Calculated properties

crystal; case; functional; remark; result
amorphous Al2O3/amorphous InGaZn4O7 heterostructure; "added Sn atom (bonded to 4 O at 2.09 to 2.44 Å; 6.7 Å into the amorphous InGaZn4O7 from the interface) at Sn on Zn's site with added H (charge +1; 6.2 Å into the amorphous InGaZn4O7 from the interface) in a stack"; PBEsol ΔSCF on HSE06 geometries; "atoms' shifts narrowly missed their lab check; one small model of the interface; includes a wider rearrangement of the stack"; Sn 3d5/2 core-electron binding energy (CEBE) relative to E_v of amorphous InGaZn4O7, after one-point calibration to experiment 484.85 eV
α-quartz SiO2(10-10) surface with 7.6 vicinal silanols/nm²; "band of the O-H stretch of hydrogen-bonded OH bonded to Si (the lower in wavenumber of 2 such; one mode per cell) at the reacting site after the step O-H* + HfCl4 → O-HfCl3* + HCl, slab model with a cell area of 1.3 nm²"; rev-vdW-DF2; "such values missed their lab check in r2SCAN+rVV10; the product may have lower forms"; harmonic frequency 3327 cm⁻¹
Si(100)-(2×1), with one OH and one H on each dimer, and every OH on the same side of the row; "surface O atom (bonded to H and Si, and to Nb of the adsorbate; donating an H bond to O; 0.1 Å below the adsorbate-free surface's top heavy atom) beside intact adsorbed NbCl5, coverage 0.85 per nm²"; PBEsol ΔSCF on r²SCAN+rVV10 geometries; "its lab check passed, but had no case like this; the surface is metastable, as it has a lower form"; O 1s binding energy (referenced to the vacuum level of the adsorbate-free surface, calibrated to one measured line) 537.02 eV
Sn–N bond cleavage in SnF3-NHSn(OH)3 (a cluster model of the oxidized tin nitride surface) by F⁻ in aqueous solution; 3 additional explicit H₂O, etchant at 1 mol L⁻¹, path starting with binding of the new group at the metal center; ωB97M-V/SMD//B3LYP-D4; "this method missed its lab check; a lower path may exist; the metal has fewer neighbors than in many solids, so may react far more easily than its film; the metal may hold too few waters; ωB97M-V's barriers on metals are below measured ones; forms with a further bridge, which can be much lower, were left out"; "Gibbs free energy barrier at 25 °C (largest rise from the reactants or any preceding minimum) 105.5 kJ/mol; lg(k/s⁻¹) per bond from Eyring theory at 25 °C and c(etchant) = 1 mol/L -5.7"
m-zirconia; Ga substitutional on Zr (GaZr), charge +1, spin 1, about C1 symmetry, nucleus: O with 1 Ga at 1.98 Å and 3 Zr at 2.24 to 2.41 Å, 2.86 Å from the atom with the most spin; DD-PBE0 on HSE06 geometries; a lower, rearranged state exists; "isotropic ¹⁷O HFCC -3.01 MHz; anisotropic ¹⁷O hyperfine coupling constant b (A∥ = a + 2b) -4.31 MHz; ¹⁷O nuclear quadrupole coupling e²Qq/h -2.80 MHz; local spin population from Voronoi analysis 0.055 electrons"
elementary step N2H4* → NH2NH* + H* on Mo(321) precovered with 2.4 cyclopentadienyl groups per nm²; periodic surface cell of 1.67 square nanometres; optB88-vdW//rev-vdW-DF2; "the same calculation in rev-vdW-DF2 missed its lab check on clean surfaces' barriers; the layer has a lower arrangement that the search missed; the clean surface's cell may differ in width"; ΔΔE_TS (covered − clean, each vs. gas phase) 0.07 eV
4H-silicon carbide; Be substitutional on Si (BeSi), 4H polytype, charge 0, spin 1, on the hexagonal site of Si, about Cs symmetry, nucleus: C with 1 Be at 1.85 Å and 3 Si at 1.86 to 1.88 Å, 3.14 Å from the atom with the most spin; r²SCAN on HSE06 geometries; in a test radical the isotropic part was over 25% off the all-electron value; "carbon-13 contact hyperfine coupling 20.3 MHz; dipolar part of the ¹³C hyperfine interaction, (A∥ − A_iso)/2 8.03 MHz"
Ru(0001)-p(2×2)-O (θ = 1/4, hcp sites); "C atom (bonded to 3 H and N; C-N 1.47 Å; one of 3 alike) of intact adsorbed SiH2(NMe2)2, surface coverage 0.99 nm⁻²"; r²SCAN on r²SCAN+rVV10 geometries; "at best metastable, as a reacted form is lower; a bond of the surface opens"; "Bader atomic charge q(C) in the electronic ground state 0.33 e; Bader charge of C with the core hole (hole charge included) -0.80 e; ΔN_Bader of the adsorbate (core-hole state minus ground state, overestimates charge transfer) 0.45; range (max − min) of C 1s shifts over like atoms in the initial-state approximation 0.32 eV"
adsorbate-free Ir(111); Ta atom (bonded to 5 F, and to Ir of the surface) of intact adsorbed TaF5, surface coverage 0.98 nm⁻²; RPBE ΔSCF on r²SCAN+rVV10 geometries; "its lab check passed, but had no case like this; its calibration, in a metal, may not carry over; less sure for a transition metal in a compound"; binding energy of the Ta 4f7/2 photoemission line (zero at the Fermi level, calibrated using one measured line) 25.78 eV
AlH(CH3)2* → Al(CH3)2* + H* step on RuAl(100) with Al termination and 2.5 EtCp per nm² preadsorbed; periodic surface cell of 1.61 square nanometres; rev-vdW-DF2; "this method missed its lab check on clean surfaces' barriers; the layer rearranges into a higher form than its reference, and a lower one may exist; an adsorbed state may be short-lived; the search may have missed a lower arrangement of the layer"; E_a of the reverse step, with the products adsorbed apart as the reference 0.53 eV
gaseous V(NtBu)F3; name: (tert-butylimido)trifluorovanadium; ωB97M-V//ωB97X-D3(BJ); not checked against measurements; "EA_vert 1.30 eV; adiabatic electron affinity (EA_a) 2.21 eV; first VDE of the corresponding monoanion 2.96 eV"
complex of one nitrogen vacancy and 2 hydrogen atoms near the interface of Si3N4 on the polar surfaces of GaN; amorphous Si3N4 on GaN(0001) (Ga face), interface no. 1, 1.5 Å from the interface into the Si3N4; HSE06; "one site in one model; the defect moves or rebonds away from this site; not checked against measurements"; "binding energy (positive if bound) relative to 2 separate atoms of interstitial H 1.8 Å into the amorphous Si3N4 (Fermi level at mid-gap of GaN) -2.55 eV; binding energy (positive if bound) relative to 2 separate atoms of interstitial H 1.8 Å into the amorphous Si3N4 (Fermi level at the CBM of GaN) -0.28 eV"
sphalerite zinc selenide; P substitutional on Zn (PZn), +1 charge state, 1 × 10²⁰ defects per cm³, excluding phonon scattering by free carriers; r²SCAN + T-matrix and Boltzmann transport; "this method missed its lab check on dopants that give free carriers; the defect's scattering is probably a little low"; κ_L (300 K, defect IFC perturbation only) 8.44 W/m-K
substitutional defect Nb_In in an unsupported InSe sheet one monolayer thick; -; rev-vdW-DF2; such values missed their lab check; "(+2/+1) double donor level above the valence band -0.20 eV; (+2/+1) double donor level below the conduction band 1.67 eV; position of the +2/+1 defect transition level relative to E_vac -6.36 eV; (+1/0) donor level above the valence band 0.64 eV; (+1/0) donor level below the conduction band 0.83 eV; position of the +1/0 defect transition level relative to E_vac -5.52 eV"
gaseous SiCpH2; name: (cyclopentadienyl)dihydridosilicon; r²SCAN-D4//ωB97X-D3(BJ); not checked against measurements; "adiabatic electron affinity (EA_a) 1.47 eV; first VDE of the corresponding monoanion 2.17 eV"
the reaction AlH3(N(CH3)3)* → AlH3* + N(CH3)3* on Al-terminated θ-CuAl2(001) precovered with 2.2 Me-amd per nm²; 1.83 nm² cell, Me-amd: N,N'-dimethylacetamidinate; optB88-vdW//rev-vdW-DF2; "the same calculation in rev-vdW-DF2 missed its lab check on clean surfaces' barriers; the layer has a lower arrangement that the search missed; the layer rearranges into a higher form than its reference, and a lower one may exist; no saddle, and the path may rise further"; "maximum energy along the proposed reaction path, relative to the adsorbed reactant 1.11 eV; E_max(proposed path) − E(gas-phase reactant) -0.14 eV"